Calculated properties

Within r2SCAN, La4Sn2O [P2_1/m] is found to have an electric field gradient (EFG) V_zz at oxygen nuclei of -0.90 ×10²¹ V/m², an EFG asymmetry (O) of 0.39, an O quadrupolar coupling magnitude of 0.556 MHz and a maximum oxygen nuclear quadrupole resonance (NQR) frequency of 0.162 MHz. Cu2MgGaS4 [I-42m] was studied in r2SCAN, where its average Bader volume per Cu atom equals 13.6 Å3, its average Bader volume per Mg atom equals 6.3 Å3, its average Bader volume per Ga atom equals 12.5 Å3 and its average Bader volume per S atom equals 27.1 Å3. Within r2SCAN, Ni2SbTe [P-6m2] is found to have a nickel 3d occupation number per atom of 8.9, a mean energy of the filled nickel 3d states measured from the Fermi level of -2.11 eV, an antimony 5s occupation number per atom of 1.8, a mean energy of the filled antimony 5s states measured from the Fermi level of -9.88 eV, an antimony 5p occupation number per atom of 3.4 and a mean energy of the filled antimony 5p states measured from the Fermi level of -4.07 eV. Within r2SCAN, the 193Ir Mössbauer spectrum of Nb2IrAu [P4/mmm] is found to have an isomeric shift of iridium referred to Ir metal of 1.20 mm/s. Fe3Zn4 [I4/mmm] was studied in r2SCAN, where its atomic volume equals 12.9 Å3/atom. BaCaGa2Si2 [P63/mmc] was studied in r2SCAN, where its density of states at the Fermi energy equals 0.47 per eV per atom. Within r²SCAN+U shifted to the HSE06 gap, Na3Ni2RuO6 [C2/m] is found to have a n(0) of 2.29, an electronic contribution to the dielectric constant of 5.26, a real part of the complex refractive index at 589 nm of 2.96, an optical birefringence (λ → ∞) of 0.351, a Δn(589 nm) of 1.038 and a photon energy hν at the 1 per micron onset of direct absorption of 2.14 eV. Ti2Ta3Nb2 [C2/m] was studied in r2SCAN, where its bare conduction-electron plasma energy E_p equals 5.01 eV, its lowest of the three principal unscreened plasma energies equals 4.75 eV, its lowest plasmon energy equals 9.91 eV, its −Re(ε)/Im(ε) at a wavelength of 633 nm equals 0.44, its α_s (opaque sample) equals 33 % and its luminous transmittance T_lum for a 10 nm thin film equals 34 %. Within r²SCAN+rVV10 shifted to the HSE06 gap, GdO(IO3) [Pca21] is found to have a photon energy hν at the 1 per micron onset of direct absorption of 4.41 eV, a calculated blueshift of the absorption onset from the bandgap of 0.47 eV, a photon energy hν at the 10 per micron onset of direct absorption of 4.97 eV, an absorption coefficient at 589 nm from direct transitions of 0.00 per μm and a η_max of an ideal 0.5 μm thick solar cell (direct transitions only) of 0.0 %. C26H20Mn2N4O12P2 [P-1] was studied in r²SCAN+rVV10 shifted to the HSE06 gap, where its photon energy hν at the 1 per micron onset of direct absorption equals 4.31 eV, its calculated blueshift of the absorption onset from the bandgap equals 1.43 eV, its photon energy hν at the 10 per micron onset of direct absorption equals 4.75 eV, its absorption coefficient at 589 nm from direct transitions equals 0.00 per μm and its η_max of an ideal 0.5 μm thick solar cell (direct transitions only) equals 1.5 %. Within r2SCAN, Mg4NbPd5 [P4/mmm] is found to have a ρλ along the worst axis of 13.4 ×10⁻¹⁶ Ω m². Within r2SCAN, Sc2Ag3Ga2 [Cmmm] is found to have an atomic volume of 18.2 Å3/atom. La3Cu2Al4 [C2/m] was studied in r2SCAN, where its interband contribution to ε_2 at 3 eV equals 9.9 and its interband contribution to ε_2 at 5 eV equals 7.1. Within r2SCAN, LaZn11 [I4_1/amd] is found to have a density of states at the Fermi energy of 0.25 per eV per atom. Within r2SCAN, Pb2GeF8 [C2/m] is found to have a conduction-band effective mass along b of 0.44 m_e, a m_e* (3° from c*) of 1.3 m_e and an electron m* at 3° relative to the a axis of 2.8 m_e. Within r²SCAN+rVV10, Cs3Tl3HgBr8 [R-3m] is found to have an atomic volume of 42.2 Å3/atom. NdNi2Sb2 [P4/nmm] was studied in r2SCAN, where its reflectance (λ = 450 nm) equals 46 %, its reflectance (λ = 550 nm) equals 51 %, its reflectance (λ = 633 nm) equals 53 % and its reflectance (λ = 650 nm) equals 53 %. Within r²SCAN+U, La2CoRuO8 [P-1] is found to have a calculated band-gap energy of 0.36 eV. Within r²SCAN+U, RaSr2CoO5 [I4/mcm] is found to have an electron mass m* in the basal (ab) plane of 5.9 m_e. Fr2RbPuCl6 [Fm-3m] was studied in HSE06, where its calculated direct gap E_g^dir equals 3.78 eV. Within r2SCAN, La5Sn2As [I4/mcm] is found to have a Fermi-level DOS projected onto La 5d orbitals (per eV per La atom) of 1.03, a Fermi-level DOS projected onto La 4f orbitals (per eV per La atom) of 0.092, a Fermi-level DOS projected onto Sn 5s orbitals (per eV per Sn atom) of 0.017, a Fermi-level DOS projected onto Sn 5p orbitals (per eV per Sn atom) of 0.14, a Fermi-level DOS projected onto As 4s orbitals (per eV per As atom) of 0.018 and a Fermi-level DOS projected onto As 4p orbitals (per eV per As atom) of 0.11. Within r2SCAN, TaNbMnB4 [Imm2] is found to have an interband contribution to ε_2 at 0.5 eV of 47, an interband contribution to ε_2 at 0.75 eV of 47, an interband contribution to ε_2 at 1 eV of 45, an interband contribution to ε_2 at 1.25 eV of 34, an interband contribution to ε_2 at 1.5 eV of 27 and an interband contribution to ε_2 at 2 eV of 21. Within r2SCAN, Sc4ZrZn [P4/mmm] is found to have a nearest-neighbour Sc–Zn distance of 2.86 angstrom and a nearest-neighbour Sc–Zr distance of 3.19 angstrom. Ba2AmSbO6 [R-3] was studied in r2SCAN, where its enthalpy of formation equals -2.74 eV/atom.